First-principles data

With r2SCAN + spin-orbit coupling, we obtain for monoclinic AgGa$_2$O$_6$V (C2/c) a valence-band spin-splitting energy of 0.00 meV, a valence-band spin-splitting strength α$_v$ of 0.00 eV Å, a conduction-band spin splitting of 0.00 meV and a coefficient α of the linear-in-k spin splitting in the conduction band of 0.00 eV Å. Calculations on rhombohedral Ba$_2$O$_6$RhTe (R$\bar{3}$m) with r2SCAN + spin-orbit coupling yield a valence-band spin-splitting energy of 0.00 meV, a valence-band spin-splitting strength α$_v$ of 0.00 eV Å, a conduction-band spin splitting of 0.00 meV and a coefficient α of the linear-in-k spin splitting in the conduction band of 0.00 eV Å. With r2SCAN + spin-orbit coupling, we obtain for Rb-struvite (RbMgPO$_4$·6H$_2$O) a valence-band spin-splitting energy of 2 meV and a conduction-band spin splitting of 0.00 meV. Calculations on monoclinic Br$_8$Pb$_3$Tl$_2$ (C2/m) with r2SCAN + spin-orbit coupling yield a valence-band spin-splitting energy of 0.00 meV, a valence-band spin-splitting strength α$_v$ of 0.00 eV Å, a conduction-band spin splitting of 0.00 meV and a coefficient α of the linear-in-k spin splitting in the conduction band of 0.00 eV Å. Calculations on monoclinic C$_{12}$H$_{13}$ClO (Cc) with r2SCAN + spin-orbit coupling yield a valence-band spin-splitting energy of 0.00 meV and a conduction-band spin splitting of 0.00 meV. With r2SCAN + spin-orbit coupling, we obtain for tetragonal AcAgS$_2$ (P$\bar{4}$2$_1$m) a valence-band spin-splitting energy of 0.00 meV, a conduction-band spin splitting of 0.00 meV and a coefficient α of the linear-in-k spin splitting in the conduction band of 0.07 eV Å. With r2SCAN + spin-orbit coupling, we obtain for triclinic C$_{44}$H$_{30}$N$_4$ (P$\bar{1}$) a valence-band spin-splitting energy of 0.00 meV, a valence-band spin-splitting strength α$_v$ of 0.00 eV Å, a conduction-band spin splitting of 0.00 meV and a coefficient α of the linear-in-k spin splitting in the conduction band of 0.00 eV Å. With r2SCAN + spin-orbit coupling, we obtain for tetragonal AcF$_8$Na$_2$Y (I$\bar{4}$m2) a valence-band spin-splitting energy of 12 meV, a valence-band spin-splitting strength α$_v$ of 0.12 eV Å and a conduction-band spin splitting of 0.00 meV. Calculations on monoclinic F$_8$MgSc$_2$ (C2/m) with r2SCAN + spin-orbit coupling yield a valence-band spin-splitting energy of 0.00 meV, a valence-band spin-splitting strength α$_v$ of 0.00 eV Å, a conduction-band spin splitting of 0.00 meV and a coefficient α of the linear-in-k spin splitting in the conduction band of 0.00 eV Å. Calculations on orthorhombic InKO$_6$Te$_2$ (Pnma) with r2SCAN + spin-orbit coupling yield a valence-band spin-splitting energy of 0.00 meV, a valence-band spin-splitting strength α$_v$ of 0.00 eV Å, a conduction-band spin splitting of 0.00 meV and a coefficient α of the linear-in-k spin splitting in the conduction band of 0.00 eV Å. With r2SCAN + spin-orbit coupling, we obtain for monoclinic cesium tetraiodomercurate(II) (P2$_1$/m) a valence-band spin-splitting energy of 0.00 meV, a valence-band spin-splitting strength α$_v$ of 0.00 eV Å, a conduction-band spin splitting of 0.00 meV and a coefficient α of the linear-in-k spin splitting in the conduction band of 0.00 eV Å. Calculations on orthorhombic AlBa$_2$LaS$_5$ (Cmc2$_1$) with r2SCAN + spin-orbit coupling yield a valence-band spin-splitting energy of 0.00 meV and a conduction-band spin splitting of 0.00 meV. With r2SCAN + spin-orbit coupling, we obtain for RbKZn2AsP (P3m1) a valence-band spin-splitting energy of 0.00 meV and a conduction-band spin splitting of 0.00 meV. Calculations on MgNbRuAl (F-43m) with r2SCAN + spin-orbit coupling yield a valence-band spin-splitting energy of 18 meV, a conduction-band spin splitting of 0.00 meV and a coefficient α of the linear-in-k spin splitting in the conduction band of 0.06 eV Å. Calculations on CsTlSc2S4 (P-6m2) with r2SCAN + spin-orbit coupling yield a valence-band spin-splitting energy of 0.00 meV and a conduction-band spin splitting of 580 meV. With r2SCAN + spin-orbit coupling, we obtain for triclinic C$_{13}$H$_{19}$ClO$_3$ (P$\bar{1}$) a valence-band spin-splitting energy of 0.00 meV, a valence-band spin-splitting strength α$_v$ of 0.00 eV Å, a conduction-band spin splitting of 0.00 meV and a coefficient α of the linear-in-k spin splitting in the conduction band of 0.00 eV Å. With r2SCAN + spin-orbit coupling, we obtain for hexagonal O$_9$Sr$_4$Ta$_2$ (P6$_3$/m) a valence-band spin-splitting energy of 0.00 meV, a valence-band spin-splitting strength α$_v$ of 0.00 eV Å, a conduction-band spin splitting of 0.00 meV and a coefficient α of the linear-in-k spin splitting in the conduction band of 0.00 eV Å. Calculations on monoclinic Ca$_4$Mg[B$_4$O$_6$(OH)$_6$](CO$_3$)$_2$ (C2/m) with r2SCAN + spin-orbit coupling yield a valence-band spin-splitting energy of 0.00 meV, a valence-band spin-splitting strength α$_v$ of 0.00 eV Å, a conduction-band spin splitting of 0.00 meV and a coefficient α of the linear-in-k spin splitting in the conduction band of 0.00 eV Å. Calculations on triclinic C$_{12}$H$_6$N$_2$S$_3$ (P$\bar{1}$) with r2SCAN + spin-orbit coupling yield a valence-band spin-splitting energy of 0.00 meV, a valence-band spin-splitting strength α$_v$ of 0.00 eV Å, a conduction-band spin splitting of 0.00 meV and a coefficient α of the linear-in-k spin splitting in the conduction band of 0.00 eV Å. Calculations on monoclinic Br$_2$I$_4$PtTl$_2$ (C2/m) with r2SCAN + spin-orbit coupling yield a valence-band spin-splitting energy of 0.00 meV, a valence-band spin-splitting strength α$_v$ of 0.00 eV Å, a conduction-band spin splitting of 0.00 meV and a coefficient α of the linear-in-k spin splitting in the conduction band of 0.00 eV Å. Calculations on monoclinic Cl$_6$HK$_2$Sc (C2/m) with r2SCAN + spin-orbit coupling yield a valence-band spin-splitting energy of 0.00 meV, a valence-band spin-splitting strength α$_v$ of 0.00 eV Å, a conduction-band spin splitting of 0.00 meV and a coefficient α of the linear-in-k spin splitting in the conduction band of 0.00 eV Å. Calculations on RbAgPbCl6 (P312) with r2SCAN + spin-orbit coupling yield a valence-band spin-splitting energy of 22 meV, a valence-band spin-splitting strength α$_v$ of 0.13 eV Å and a conduction-band spin splitting of 0.00 meV. Calculations on cubic As$_2$SeSr$_4$ (Fd$\bar{3}$m) with r2SCAN + spin-orbit coupling yield a valence-band spin-splitting energy of 0.00 meV, a valence-band spin-splitting strength α$_v$ of 0.00 eV Å, a conduction-band spin splitting of 0.00 meV and a coefficient α of the linear-in-k spin splitting in the conduction band of 0.00 eV Å. With r2SCAN + spin-orbit coupling, we obtain for Sr3Ge2P4 (P21/c) a valence-band spin-splitting energy of 0.00 meV, a valence-band spin-splitting strength α$_v$ of 0.00 eV Å, a conduction-band spin splitting of 0.00 meV and a coefficient α of the linear-in-k spin splitting in the conduction band of 0.00 eV Å. Calculations on CsK2GaBr4 (Cmcm) with r2SCAN + spin-orbit coupling yield a valence-band spin-splitting energy of 0.00 meV, a valence-band spin-splitting strength α$_v$ of 0.00 eV Å, a conduction-band spin splitting of 0.00 meV and a coefficient α of the linear-in-k spin splitting in the conduction band of 0.00 eV Å. Calculations on triclinic AuBiBr$_6$Tl$_2$ (P1) with r2SCAN + spin-orbit coupling yield a valence-band spin-splitting energy of 65 meV, a conduction-band spin splitting of 78 meV and a coefficient α of the linear-in-k spin splitting in the conduction band of 0.41 eV Å. With r2SCAN + spin-orbit coupling, we obtain for rhombohedral NaPaS$_6$Y$_2$ (R3) a valence-band spin-splitting energy of 67 meV, a conduction-band spin splitting of 34 meV and a coefficient α of the linear-in-k spin splitting in the conduction band of 0.11 eV Å. Calculations on Cs2PoF6 (P-3m1) with r2SCAN + spin-orbit coupling yield a valence-band spin-splitting energy of 0.00 meV, a valence-band spin-splitting strength α$_v$ of 0.00 eV Å, a conduction-band spin splitting of 0.00 meV and a coefficient α of the linear-in-k spin splitting in the conduction band of 0.00 eV Å. Calculations on K2B2Se3O10 (Pnma) with r2SCAN + spin-orbit coupling yield a valence-band spin-splitting energy of 0.00 meV, a valence-band spin-splitting strength α$_v$ of 0.00 eV Å, a conduction-band spin splitting of 0.00 meV and a coefficient α of the linear-in-k spin splitting in the conduction band of 0.00 eV Å. With r2SCAN + spin-orbit coupling, we obtain for trigonal Ca$_2$F$_9$PbRb$_3$ (P$\bar{3}$m1) a valence-band spin-splitting energy of 0.00 meV, a valence-band spin-splitting strength α$_v$ of 0.00 eV Å, a conduction-band spin splitting of 0.00 meV and a coefficient α of the linear-in-k spin splitting in the conduction band of 0.00 eV Å. Calculations on Ba2PtSe (R-3m) with r2SCAN + spin-orbit coupling yield a valence-band spin-splitting energy of 0.00 meV, a valence-band spin-splitting strength α$_v$ of 0.00 eV Å, a conduction-band spin splitting of 0.00 meV and a coefficient α of the linear-in-k spin splitting in the conduction band of 0.00 eV Å. Calculations on tetragonal F$_7$Fr$_3$Mg$_2$ (I4/mmm) with r2SCAN + spin-orbit coupling yield a valence-band spin-splitting energy of 0.00 meV, a valence-band spin-splitting strength α$_v$ of 0.00 eV Å, a conduction-band spin splitting of 0.00 meV and a coefficient α of the linear-in-k spin splitting in the conduction band of 0.00 eV Å.